| compound | symmetry | system | theory | remark | classical activation energy for hole capture at charge 0, from the CC diagram [eV] |
|---|---|---|---|---|---|
| β-Ga2O3 | C2/m | F on O's site next to a vacancy of Ga, on the Ga site with 4 O neighbours at a mean 1.84 Å and the O site with 3 Ga neighbours at a mean 1.91 Å, net spin 3 μB at charge +1 and 2 μB at charge 0, in a metastable form at charge +1 | HISS | the carrier changes its orbital on the way; the host also self-traps holes; from an extrapolated curve; such barriers missed their lab check, and real ones can be far lower | 0.03 |